Simulation summary

## a free-standing (010) film of 6 cation layers cut from polar orthorhombic (Pca21) ZrO2, polar axis c, 2×1 cell, bare, doped with 1 Sr for Zr and 1 O vacancy per 54 Å² cell, dopants in the second cation layer
r²SCAN+rVV10 results
remark: not checked against measurements
average effective coordination number (ECN) of strontium atoms: 7.2
average Sr–ligand distance in the first coordination shell: 2.487 Å
mean net atomic charge of Sr from Bader analysis: 1.60 e
minimum Sr–oxygen vacancy separation: 2.19 Å
avg. bond-vector change (far from dopants): 0.14 Å